DFT results

A (11-1) slab of As1 Cd2 P3 Si2 (C2) (top layer P, then CdSi, from the bulk band edges) was studied in HSE06 hybrid DFT, where its EA equals 3.74 eV.